{"compound": "Bi3SbSc2Te9", "space_group": "P1, #1", "system": "neutral point defect V(Te) (site 6 of 9), vs. pure elements, 30 atoms/cell", "method": "optB86b-vdW", "remark": "doubtful: it includes the strain energy of another functional's geometry", "formation energy E_f [eV]": 1.92}
{"compound": "Y10In3Te3", "space_group": "P-62m", "system": "Br substituting for Te, 1 in 6", "method": "MACE-MPA-0 (machine-learned potential)", "ΔE_sub [eV]": 1.12}